Calculated properties

| Formula | Space group | Case | Functional | Remark | Result |
|---|---|---|---|---|---|
| amorphous In-Ga-Zn-O (In:Ga:Zn = 1:1:4) | - | O atom (bonded to 2 In and 2 Zn; 3.00 Å from the defect) at an O vacancy holding two H (charge +2; as one H on metal and a hydroxyl; the missing O was bonded to 1 In and 3 Zn; nearest metals Zn at 1.9 Å, Zn at 2.0 Å, Zn at 2.4 Å, In at 2.6 Å and Ga at 3.1 Å) | LAK on r2SCAN geometries | such values missed their lab check; a learned potential made the glass | C_Q(¹⁷O) 3.33 MHz |
| a-SiO2 with a surface OH coverage of 4.1 per nm² | - | MoF6 adsorbed on a full inhibitor layer of (dimethylamino)trimethylsilane (bound by SiMe3(NMe2) + H* → SiC3H9* + C2H7N; 2.8 per nm²), supercell area 1.45 nm², p_gas = 10 Pa | transition-state theory on rev-vdW-DF2//r2SCAN+rVV10 | not checked against measurements; one patch of a glass that a learned potential made; the slab has a lower form; with estimated vibrations | log10 of the equilibrium fractional coverage by the intact molecule at 400 °C, ignoring reactions -10.3 |
| gaseous SiBr | - | name: bromosilylidyne radical | B2GP-PLYP-D3(BJ)//ωB97X-D3(BJ) | not checked against measurements | vertical ionisation energy (VIE) 7.34 eV; E(neutral) − E(anion) with both at the neutral equilibrium geometry 1.09 eV; AEA 1.29 eV; first VDE of the corresponding monoanion 1.43 eV |
| clean W(110) | - | reaction MoCl5 → MoCl5* (between the inhibitors) at a full inhibitor layer of iodoethane (bound by EtI → C2H4* + I* + ½ H2; 2.7 per nm²), 1.48 nm² surface unit cell | optB88-vdW//r2SCAN+rVV10 | not checked against measurements; the adsorbed precursor is ionized, so this holds only at about one per cell; the inhibitors move aside, over an unknown barrier; the top may be a constrained point on the way into the layer | activation barrier relative to the adsorbed state 0.18 eV |
| YAG (yttrium aluminium garnet) | Ia-3d, #230 | Zr-on-Al substitution, Wyckoff site 16a, coordination number 6 with O ligands, mean distance 1.92 Å, each chemical potential equal to the energy per atom of the pure element | r2SCAN with HSE06 band edges | not checked against measurements | formation energy with the Fermi level at midgap -1.11 eV; defect charge state q (EF at midgap) 1 e |
| gaseous MoO2Cl(OH)⁻ | - | doublet, anion of: chloro(hydroxo)dioxomolybdenum | ωB97X-D3(BJ) | - | ZPE 0.564 eV; harmonic wavenumber of the lowest-frequency vibration 150 cm⁻¹; highest harmonic frequency 3845 cm⁻¹ |
| thermal ALD of RuSi on Ru/Si-terminated CsCl-type RuSi(110) from RuCp2, then SiH4, then H2 | - | doses: 10 Pa for 2 s then 100 Pa for 10 s then 100 Pa for 10 s, with 5 s purges | a mean-field microkinetic model on rev-vdW-DF2 (worse than guessing on published processes) | this model missed its lab check; growth from the precursor alone may be false; the model has no sink for the precursor's carbon, so any that stays limits growth; self-limited growth, off the film's composition, with solid SiC favoured | net growth per cycle (GPC) of Ru at 300 °C 0.80 atoms/nm²; net growth per cycle (GPC) of Si at 300 °C 1.2 atoms/nm² |
| bare amorphous HfO2 | - | surface Hf atom (bonded to 5 O; 0.8 Å below the surface's top heavy atom) | r2SCAN on r2SCAN+rVV10 geometries | one small patch, and a learned potential made the glass | ground-state q_Bader(Hf) 2.58 e; final-state Bader charge of Hf, including the core-hole charge 2.73 e |
| α-aluminum(III) oxide | R-3c, #167 | Se-on-O substitution, total spin moment of 0 μB in the +4 charge state and 1 μB in the +3 charge state | HSE | it has rearranged away from the named sites; one charge is never the lowest (negative U); an unsure charge correction; such energies were too low in their lab check | vertical PL energy, conduction band electron captured by the defect at q = +4 2.85 eV; vertical photoionization energy for electron emission from charge state +3 6.98 eV; classical (Franck-Condon) emission energy for radiative hole capture at charge +3 1.14 eV; optical ionization energy (vertical) for hole detrapping from charge +4 5.27 eV |
| MgO (magnesium monoxide) | Fm-3m, #225 | primary Mg recoil, single 67.5 eV recoil event, 6 O nearest neighbours, 184-atom supercell at 0 K, initial velocity ~3° from [111] and 52° from the vector to one of those neighbours, aimed to miss the O atom 3.6 Å ahead by 0.2 Å | PBEsol on r2SCAN geometries | not checked against measurements | trajectory maximum of E_pot − E_pot(perfect crystal) 43.89 eV |
| ZnInGaO4 (IGZO) | R3m, #160 | Sn-on-Ga substitution, ordered model, q = +1, n_def = 1×10²⁰ cm⁻³, without phonon-carrier scattering | HSE06 (partly with r2SCAN force constants) + T-matrix and Boltzmann transport | the same calculation in r2SCAN missed its lab check on dopants that give free carriers; the real, disordered material conducts heat much less well | average phonon-defect scattering rate at 0.5 THz due to the mass difference only 0.0027 ns⁻¹; average phonon-defect scattering rate at 1 THz due to the mass difference only 0.044 ns⁻¹; average phonon-defect scattering rate at 1.5 THz due to the mass difference only 0.25 ns⁻¹; average phonon-defect scattering rate at 2 THz due to the mass difference only 0.85 ns⁻¹; average phonon-defect scattering rate at 3 THz due to the mass difference only 1.6 ns⁻¹; average phonon-defect scattering rate at 4 THz due to the mass difference only 21 ns⁻¹ |
| atomic H adsorbed on θ-TaN(0001), with a full layer of NH in the places of the next N | - | coverage 1.12 per nm² | RPBE | not checked against measurements; an idealized termination | E_ads (negative for stable adsorption) -2.11 eV; adsorption energy with respect to 1/2 H2(g) 0.17 eV |